Computed values

We ran harmonic transition-state theory on r²SCAN+rVV10//rev-vdW-DF2 on the elementary step *CH$_{3}$CH(CH$_{3}$)OH → *CH$_{3}$CH(CH$_{2}$)OH + *H on Ru(0001) in the presence of 1.9 adsorbed MeCp per nm² (1.59 nm² cell) (remark: the same calculation in rev-vdW-DF2 missed its lab check on clean surfaces' barriers; any barrier to entering the layer is left out; may be too fast, as any rise to the separated fragments isn't counted) and found that its base-10 logarithm of the reaction probability per incident gas molecule at 300 °C, if not blocked by the layer is -1.8.
When the reaction HI* → H* + I* on Mo(110) precovered with 2.3 acac per nm² (1.75 nm² cell, acac: acetylacetonate) is calculated with harmonic transition-state theory on optB88-vdW//rev-vdW-DF2 (remark: the same calculation in rev-vdW-DF2 missed its lab check on clean surfaces' barriers; the layer has a lower arrangement that the search missed; any barrier to entering the layer is left out; the saddle is mainly another motion than the bond's breaking), the base-10 logarithm of the reaction probability per incident gas molecule at 300 °C, if not blocked by the layer is -2.8.